Crystal	Symmetry	System	Functional	Smallest ħω of the three localized S modes in a rigid host lattice [meV]	Second-lowest of the three local vibrational mode energies of S (host atoms fixed) [meV]	Highest S vibrational frequency ħω in the rigid-lattice approximation [meV]
Rh-Al compound RhAl	Pm-3m, #221	V_Al–S complex, sulfur with 8 Rh and 5 Al in its coordination shell	DFT-r2SCAN	22	28	28
AuAl2	Fm-3m	interstitial S, most stable site, S takes a site of Au and pushes that atom out, S next to 4 Al, host Au displaced off the lattice sites	DFT-r2SCAN	25	25	27